Calculated properties

| compound | symmetry | case | functional | remark | result | measured |
|---|---|---|---|---|---|---|
| Ca2Mg2Hg | I4/mmm | - | r2SCAN meta-GGA | - | spectral bandwidth of optical hyperbolicity 0.00 eV; chroma √(a*² + b*²) 6; L* 91; a* -2; b* (yellowness/blueness) 6; smallest principal plasma frequency ħω_p 5.34 eV | - |
| BaPbO₂ | C2/m | - | r2SCAN+rVV10 | - | calculated bandgap energy 1.57 eV | - |
| ZrCuSi | I4/mmm | - | DFT (PBEsol) | - | ρel-ph (T = 300 K, lowest-resistivity direction) 12.94 μΩ-cm; ratio of the largest to the smallest principal resistivity 1.07; ρph(77 K) from Ziman's resistivity formula 1.45 μΩ-cm; temperature coefficient of the phonon-limited resistivity at 300 K 0.39 % per K; Drude relaxation time at 300 K 22.0 fs; DFT-PBEsol intraband plasma frequency 4.10 eV | - |
| SrGaAl | P-6m2 | - | DFT (PBEsol) | - | resistivity ρ at 300 K 32.3 μΩ-cm | - |
| V₆Si₅ | Ibam | wavelength: 633, thickness: 10 | r2SCAN, for the best-conducting or the mean polarisation | above a zero of ε1 at 0.76 eV that is too damped to count | lowest plasmon energy ħω_p (highest-conductivity or averaged polarization) 21.03 eV | - |
| cubic Laves phase MgZn₂ | - | - | r2SCAN, for the best-conducting or the mean polarisation | - | lowest plasmon energy ħω_p (highest-conductivity or averaged polarization) 12.03 eV | - |
| ScGa3Al2 | P4/mmm | - | r2SCAN, from the optical spectrum | - | Drude plasma energy ħω_p 6.24 eV | - |
| Cs2O | Fm-3m | - | HSE06 hybrid DFT | - | calculated bandgap energy 2.82 eV | Cs2O (R-3m): band gap = 2.0 eV |